First-principles data

When a Cl_S center (site 1 of 2) in FePS3 in C2/m (x_Cl = 16.7%) is calculated with rev-vdW-DF2, the a is 5.751 Å, the length of lattice vector b is 10.47 Å, the lattice constant c is 6.619 Å, the average distance from the impurity site to its closest neighbour is 2.093 Å and the lattice volume change on a per-atom basis is 3.628 %.

When a S_N center (next to 6 Sc) in Sc5In2N7 in C2/m (substituted fraction x = 1/14) is calculated with GGA-PBE, the a is 10.79 Å, the length of lattice vector b is 3.280 Å, the lattice constant c is 9.822 Å, the average distance from the dopant site to its 6 nearest neighbors is 2.460 Å and the lattice volume change on a per-atom basis is 3.606 %.

We ran GGA-PBE on a Cl_C center (next to 6 Hf) in Hf3TaC4 in R-3m (substituted fraction x = 1/16) and found that its a is 3.286 Å, its lattice constant c is 32.15 Å, its average distance from the dopant site to its 6 nearest neighbors is 2.511 Å and its lattice volume change on a per-atom basis is 2.405 %.

When In3Ga3As4Sb2 in P3m1 is calculated with GGA-PBEsol, the a is 4.259 Å and the lattice constant c is 20.99 Å.

We ran GGA-PBE on As substituting for Si in SiC in R-3m (1 in 14) and found that its a is 3.096 Å, its lattice constant c is 16.10 Å, its average distance from the dopant site to its 3 nearest neighbors is 1.995 Å and its lattice volume change on a per-atom basis is 0.415 %.

We ran GGA-PBEsol on Ga2Al5As7 in P1 and found that its a is 5.686 Å, its length of lattice vector b is 6.965 Å and its lattice constant c is 8.992 Å.

When ZrTiSe3Te in Pm is calculated with PBE+D3(BJ), the a is 6.148 Å, the length of lattice vector b is 3.624 Å and the lattice constant c is 6.349 Å.

We ran r²SCAN on a Ge_Al center (site 3 of 4) in ordered In0.2Al0.8P0.6As0.4 in Imm2 (substituted fraction x = 1/12) and found that its a is 3.987 Å, its length of lattice vector b is 4.002 Å, its lattice constant c is 28.13 Å, its average distance from the dopant site to its 4 nearest neighbors is 2.433 Å and its lattice volume change on a per-atom basis is 0.309 %.

We ran GGA-PBE on Al2Cu in P-3m1 and found that its a is 2.876 Å and its lattice constant c is 6.223 Å.

When TaIrO4 in Pmn2_1 is calculated with GGA-PBEsol, the a is 3.093 Å, the length of lattice vector b is 9.296 Å and the lattice constant c is 4.669 Å.

When LaYNb2O8 in C2 is calculated with GGA-PBEsol, the a is 7.112 Å, the length of lattice vector b is 11.15 Å and the lattice constant c is 5.107 Å.

We ran r²SCAN on a Bi_Sn center in ordered Sn0.25Si0.75 in P-4m2 (x_Bi = 10%) and found that its a is 4.044 Å, its lattice constant c is 5.737 Å, its average distance from the dopant site to its 4 nearest neighbors is 2.668 Å and its lattice volume change on a per-atom basis is 0.281 %.